1. tetragonal Be4As2Te (I-4m2, no. 119): HSE theoretical band gap 1.38 eV
2. tetragonal PrY4PtAu4Ga30 (P4/m, no. 83): r²SCAN (remark: 4f levels left out) theoretical band gap 0.00 eV
3. triclinic Ca(OF2)2(PF6)2 (P-1, no. 2): HSE theoretical band gap 6.21 eV
4. NbCoSn half-Heusler: DD-r²SCANH with spin-orbit coupling theoretical band gap 1.33 eV
5. orthorhombic ordered Ra2BaHf2.5Ti0.5O9 (Amm2, no. 38): DD-r²SCANH with spin-orbit coupling theoretical band gap 5.44 eV
6. tetragonal ordered Ge0.25Si0.75C (I-42m, no. 121): DD-RSH-CAM with spin-orbit coupling theoretical band gap 2.51 eV
7. tetragonal MgGeTeO6 (P4_2nm, no. 102): G0W0 with spin-orbit coupling theoretical band gap 3.87 eV
8. rhombohedral ordered In0.5Ga0.5F3 (R-3, no. 148): HSE theoretical band gap 6.96 eV
9. Mg2InSbN4 (I-42m): HSE theoretical band gap 2.14 eV
10. orthorhombic MgSnAsP (Pna2_1, no. 33): HSE theoretical band gap 1.69 eV
11. tetragonal ZnS (P4_2/mnm, no. 136): HSEsol theoretical band gap 3.43 eV [observed: ZnS (zincblende, F-43m): band gap 3.8 eV (direct)]
12. rhombohedral BiSbTe2Se (R3m, no. 160): HSE theoretical band gap 0.73 eV